First-principles data

* wurtzite GaN (P63mc), Fe on Ga's site next to Mg on Ga's site, charge -1, Cs symmetry: HSE06 at r2SCAN's lattice mean Mg–N distance (defect Mg to 4 N neighbours) 2.040 Å